Crystal & Space group & Case & Functional & Remark & Result \\
\hline
Ge₂N₂O & Cmc2₁, #36 & biaxially strained by +1% in the (001) plane & PET-MAD-S 1.6 (machine-learned potential) & - & strain energy Es 1.685 meV/atom; half-trace of the in-plane stress tensor (compression negative) 1.914 GPa \\
Sn3Ge4Si3 & R3m & +3.6% shear strain between [1-100] and [0001] & PET-OMat-S (machine-learned potential) & - & strain energy Es 3.288 meV/atom; τ 1.095 GPa \\
Au₄In₇Bi & Amm2, #38 & (100) biaxial strain, ε∥ = +2.4%, ε⊥ = 0 & PBE & doubtful & strain energy Es 9.598 meV/atom \\
Mn3O4 & I41/amd & +2% biaxial strain in the (100) plane & SevenNet-0 (machine-learned potential) & not the ground state & strain energy Es 5.383 meV/atom; half-trace of the in-plane stress tensor (compression negative) 3.576 GPa \\